First-principles data

- PtPd₂Fe₃ in Cmmm, no. 65: PBEsol with spin-orbit coupling in second variation orbital moment of the most magnetic atom in PBEsol 0.068 μB
- RuGd₂O₅ in C2, no. 5: r²SCAN volume 13.0 Å³ per atom
- InNiCu₂ in P4mm, no. 99: r²SCAN volume 13.4 Å³ per atom
- GaFe₂La₂Ge₃ in P1, no. 1: r²SCAN density 6.95 g/cm³, energy above competing phases 43 meV/atom, cohesive energy 4.54 eV/atom, states at Fermi level 0.38 per eV per atom
- MoNb₂O₆ in C2, no. 5: r²SCAN+rVV10 (remark: the magnetic order is undecided) magnetic moment 0.15 μB per atom
- YHfSnN3 in P21/m: r²SCAN+rVV10 formation energy -1.24 eV per atom
- WBaF₈ in Pmma, no. 51: r²SCAN magnetic moment 0.00 μB per atom
- CsAg2F6 in I422: r²SCAN bulk modulus 45 GPa
- NaI (sodium iodide) in P6₃/mmc, no. 194: r²SCAN bulk modulus 17 GPa; vs expt.: NaI (rocksalt, Fm-3m): bulk modulus 15.1 GPa (293 K)
- CoTaAs₂(202̄1) surface in P6₃/mmc, no. 194, spin polarization neglected: r²SCAN work function 5.11 eV
- RhLaSe in P6₃/mmc, no. 194: r²SCAN+rVV10 volume 21.3 Å³ per atom
- Ti2NbB6 in P6/mmm: r²SCAN bulk modulus 272 GPa
- ZnMn₈Ti₇H₂ in Cmmm, no. 65: r²SCAN shear modulus 40 GPa, Young's modulus 102 GPa
- ZnIrRh₂MgY in Cm, no. 8: r²SCAN magnetic moment 0.00 μB per atom
- NiGeWO₆ in P4̄2₁m, no. 113: r²SCAN+U volume 10.2 Å³ per atom
- Os₇ReTh₂B₈ in P1, no. 1: r²SCAN formation energy -0.47 eV per atom
- Ti₈Mg₆N₉ in P3̄m1, no. 164: r²SCAN volume 12.1 Å³ per atom
- MgTb₂S₄ in Pca2₁, no. 29: r²SCAN bulk modulus 78 GPa
- FeLa₂S₄ in C2/m, no. 12: r²SCAN+rVV10 volume 23.3 Å³ per atom
- Y₄Ge in P1̄, no. 2: r²SCAN density 4.90 g/cm³, energy above competing phases 52 meV/atom, cohesive energy 4.51 eV/atom, states at Fermi level 0.70 per eV per atom
- MoCu3 in P4/mmm: r²SCAN volume 12.5 Å³ per atom
- IrO2 in Pbcn: r²SCAN+rVV10 formation energy -0.90 eV per atom; vs expt.: IrO2 (tetragonal, P42/mnm): formation enthalpy -242 kJ/mol
- MnGe in P213: r²SCAN magnetic moment 0.00 μB per atom; vs expt.: saturation moment per atom 0.95 μB (B20, in a saturating field, 5 K, approximate; field-induced technical saturation above about 13 T, helimagnet, magnetization curves)
- Be₆Cu₃Co₅ in P4/mmm, no. 123, double counting: fixed, bands: r2scan, kelvin: 600: r²SCAN+DMFT at 600 K with a fixed double counting magnetic ions' share of the states at the poorer edge of the gap by DMFT, taken as 0 if there is no gap or a wide band sets it 0.00 %